DFT results

Within LDA, Au₃Pd₂Pt₂Rh (P2/m, monoclinic) (under biaxial strain of -3% in the (001) plane, other dimensions fixed) (remark: doubtful) is found to have a largest local magnetic moment (spin contribution) of 0.000 μB. Within GGA-PBEsol, cubic perovskite Br₃CsSn is found to have a conduction-band effective mass of 0.09 m_e. Within GGA-PBEsol, Ga2AlAs3 (Imm2) (+3% uniaxial strain along [010]) is found to have an a-axis lattice constant of 4.025 angstrom, a b-axis length of 12.43 angstrom, a c lattice constant of 5.599 angstrom, a mass density of 4.639 g/cm^3, a mean nearest-neighbour distance of 2.464 angstrom and a min. As–1NN distance of 2.459 angstrom. Within GGA-PBEsol, ordered Sc₀.₈₇₅In₀.₁₂₅N (C2/m, monoclinic) (remark: doubtful: it includes the strain energy of another functional's geometry) is found to have a formation energy of -2.07 eV per atom.